| Crystal | Symmetry | Case | Theory | Remark | Formation enthalpy [eV] |
|---|---|---|---|---|---|
| hexagonal InGaSe2 | P63mc, no. 186 | neutral Ga antisite on the In site (Ga_In), pure-element reservoirs, 32-atom supercell | MACE-MPA-0+D3(BJ) (machine-learned potential) | - | -0.25 |
| fcc Pd | - | neutral B interstitial defect (B_i), pure-element reservoirs, 27-atom supercell | PET-OMAD-S (machine-learned potential) | - | -1.00 |
| Mg2SnSiN4 | I-4 | neutral Si interstitial, 32-atom cell, from the pure elements | DFT-PBEsol | - | 4.41 |
| HfTiSe4 | P-3m1 | neutral O interstitial, 24-atom cell, from the pure elements | DFT-PBEsol | doubtful: it includes the strain energy of another functional's geometry | -1.94 |